DFT results

Formula & Symmetry & System & Method & Remark & First (lowest) phonon-scattering resonance frequency, from phase shifts, whether sharp or broad [THz] \\
\hline
beta-trisilicon tetranitride & - & Ga substitutional on Si, in the q = -1 charge state & HSE06 (partly with r²SCAN force constants) + T-matrix & not checked against measurements; the defect's scattering is probably a little low; a charged defect's resonance can depend on the cell's size; this method makes the pure crystal's conductivity far too high & 5.2 \\
boron nitride (BN) & F$\bar{4}$3m, cubic & Fe substitutional on B, q = -2, 3 unpaired spins & HSE06 (partly with r²SCAN force constants) + T-matrix & not checked against measurements; the defect's scattering is probably a little low; a charged defect's resonance can depend on the cell's size; leaves out scattering by the defect's spin or reorientation; from a small supercell, whose images affect the defect strongly & 6.9 \\
rutile SnO2 & P42/mnm & C on O's site, charge +4, C relaxed off the site, like an interstitial beside a vacancy & r²SCAN + T-matrix & not checked against measurements; the defect's scattering is probably a little low; a charged defect's resonance can depend on the cell's size & 2.0 \\
zincblende indium monoarsenide & - & P substitutional on In, in the q = +2 charge state & r²SCAN + T-matrix & not checked against measurements; the defect's scattering is probably a little low; a charged defect's resonance can depend on the cell's size; the host's gap nearly or wholly closes in this functional & 2.5 \\
sapphire (aluminum(III) oxide) & - & Er substitutional on Al, charge state q = 0 & PBEsol (partly with r²SCAN force constants) + T-matrix & not checked against measurements & 2.9 \\
rocksalt magnesium monoxide & - & interstitial Fe, q = +2, 4 unpaired spins & HSE06 (partly with r²SCAN force constants) + T-matrix & not checked against measurements; the defect's scattering is probably a little low; a charged defect's resonance can depend on the cell's size; leaves out scattering by the defect's spin or reorientation & 1.7 \\
α-gallium sesquioxide & R$\bar{3}$c, rhombohedral & interstitial Zn, in the q = +2 charge state & r²SCAN + T-matrix & not checked against measurements; the defect's scattering is probably a little low; a charged defect's resonance can depend on the cell's size & 3.0 \\
wurtzite zinc monoxide & P6$_3$mc, hexagonal & interstitial H, in the q = +1 charge state & HSE06 (partly with r²SCAN force constants) + T-matrix & not checked against measurements; the defect's scattering is probably a little low; a charged defect's resonance can depend on the cell's size; rough, as an atom is too loosely held to be harmonic & 1.8 \\
4H-carborundum & P6$_3$mc, hexagonal & Ca substitutional on C, 4H polytype, C site of h type, +3 charge state, 1 unpaired electron, Ca moved off the substitutional position & HSE06 (partly with r²SCAN force constants) + T-matrix & not checked against measurements; the defect's scattering is probably a little low; a charged defect's resonance can depend on the cell's size; leaves out scattering by the defect's spin or reorientation; rough, as its electronic state depends on the k-points & 2.8 \\
wurtzite gallium mononitride & - & Nb substitutional on Ga, q = +1, 1 unpaired spin & HSE06 (partly with r²SCAN force constants) + T-matrix & not checked against measurements; the defect's scattering is probably a little low; a charged defect's resonance can depend on the cell's size; leaves out scattering by the defect's spin or reorientation; from a small supercell, whose images affect the defect strongly & 2.3 \\
zinc-blende GaAs & F-43m & K on Ga's site, charge -2, K relaxed off the site & HSE06 (partly with r²SCAN force constants) + T-matrix & not checked against measurements; the defect's scattering is probably a little low; a charged defect's resonance can depend on the cell's size; from a small supercell, whose images affect the defect strongly; rough, as an atom is too loosely held to be harmonic & 1.3 \\
wurtzite BeO & P63mc & Si on Be's site, charge +2 & PBEsol (partly with r²SCAN force constants) + T-matrix & not checked against measurements; the defect's scattering is probably a little low; a charged defect's resonance can depend on the cell's size; the force constants are rough & 9.0 \\